First-principles data

1. Mg₂ZrRh₄In in P4/mmm: LAK calculated VBM–CBM gap 0.0 eV
2. 1T-tantalum disulfide: r²SCAN+D3(BJ) a 3.363 angstrom, c lattice constant 5.925 angstrom, theoretical density 7.013 g/cm³, nearest-neighbor distance averaged over all atoms 2.464 angstrom, min. S–1NN distance 2.464 angstrom, largest S–ligand distance in the first coordination shell 2.464 angstrom; vs experimental value: a = 3.35, c = 5.86 Å (α, CdI2 type), density 7.1 g/cm³ (1s, pycnometry)
3. Sr2MnHgO2Se2 in Cm: HSE06 magnetization M 0.0 μ_B/atom
4. SnGe in Pmma, under 6 GPa pressure: PBEsol density of states within about 0.2 eV of the Fermi energy 0.067 states/eV per atom
5. ZrNbMoCu in F-43m: optB88-vdW density of states within about 0.2 eV of the Fermi energy 0.881 states/eV per atom, avg. Fermi velocity vF 3.802 10⁵ m/s
6. Mg₂Ge₂PBi₂As in C2: r2SCAN energy of mixing ΔE_mix (reference states: Mg₂Ge₂PAs₃ and Mg₂Ge₂PBi₃, both in space group C2) 33.17 meV per atom
7. rocksalt magnesium oxide: WC calculated VBM–CBM gap 4.6 eV; vs experimental value: band gap 7.8 eV (rock-salt, approximate)
8. HfVPd₂Si₄ in P4/mmm: PBEsol (remark: without LO-TO splitting) ω_max(Γ) 350 cm^-1
9. yttrium oxyselenide in P3̄m1, -2% strain applied along the [112̄0] axis: PET-OMAD-S (machine-learned potential) average volume per atom 17 Å³ per atom
10. Mg3Ir2Cu in Cmmm: HSE06 calculated VBM–CBM gap 0.0 eV
11. HgZnO2 in C222: HISS calculated direct band gap 0.990 eV
12. Ca4H7F in P-43m: MS2 average volume per atom 13 Å³ per atom